[DFT (r2SCAN)] RbLi2InCl6 in R-3 (remark: doubtful): reciprocal of the direction-averaged inverse hole effective mass = 1.711 mₑ
[DFT (r2SCAN)] K2Te in Cmcm (remark: without LO-TO splitting): highest optical phonon frequency at Γ = 144 cm^-1